Calculated properties

wurtzite AlN (P63mc, hexagonal), Ru incorporated on the Al sublattice (RuAl), -1 charge state, spin-1, near-C_3v symmetry | r2SCAN on HSE06 geometries (remark: the ground state is unsure) | sum of Al atomic spin populations: 0.15 electrons | sum of N atomic spin populations: 0.42 electrons | sum of Ru atomic spin populations: 1.43 electrons
alpha-Al2O3 (R-3c), C on O's site next to Ga on Al's site, charge +3, spin 1/2, about C1 symmetry | r2SCAN on HSE06 geometries | sum of Al atomic spin populations: 0.07 electrons | sum of C atomic spin populations: 0.58 electrons | sum of Ga atomic spin populations: 0.03 electrons | sum of O atomic spin populations: 0.32 electrons